formula & space group & functional & formation energy from the elements [eV atom⁻¹] & experiment \\
\hline
wurtzite-stannite Cu2HgGeS4 & - & DFT (r2SCAN) & -0.38 & - \\
Pb2ScSbO6 & #146 & DFT (r2SCAN) & -2.06 & - \\
TlPbTe2Cl2 & #99 & r2SCAN+rVV10 & -0.81 & - \\
PdPtTe2 & R3m & vdW-DF-cx & -0.28 & - \\
RaTe3 & #113 & r2SCAN+rVV10 & -1.05 & - \\
K7Na3Cl10 & R-3m & DFT (r2SCAN) & -2.18 & - \\
CsBO(OH)2 & #100 & DFT (r2SCAN) & -1.87 & - \\
Zn3O2S & #36 & hybrid DFT (HSE06) & -1.30 & - \\
Cs2WCl6 & #139 & r2SCAN+rVV10 & -1.78 & Cs2WCl6 (Fm-3m): formation enthalpy = -1446 kJ/mol (298 K, combustion calorimetry) \\
Bi2Pt3Se6 & P3m1 & DFT (r2SCAN) & -0.37 & - \\
Ni4BeB4 & #71 & DFT (r2SCAN) & -0.21 & - \\
NaTlO & #156 & DFT (r2SCAN) & -1.09 & - \\
Se5O4 & #3 & optB86b-vdW & -0.38 & - \\
Sr2(CN2)Cl2 & #12 & DFT (r2SCAN) & -1.82 & - \\
Mo2B7 & P-3m1 & DFT (r2SCAN) & -0.28 & - \\
RbH2AsO4 & Fdd2 & DFT (r2SCAN) & -1.47 & - \\
PSCl & #9 & rev-vdW-DF2 & -0.42 & - \\
KBCN & #46 & r2SCAN+rVV10 & -0.13 & - \\
Pd10Pt12Cu5 & #216 & DFT (PBEsol) & -0.05 & - \\
YPaIr2Ge4 & #71 & DFT (PBEsol) & -0.78 & - \\
LiLaSbH & #156 & DFT (r2SCAN) & -1.06 & - \\
CsNbO2F2 & P4/mmm & r2SCAN+rVV10 & -3.14 & - \\
BaPdSn3 & I4mm & DFT (r2SCAN) & -0.67 & - \\
HgCdSiTe4 & P-421m & r2SCAN+rVV10 & -0.22 & - \\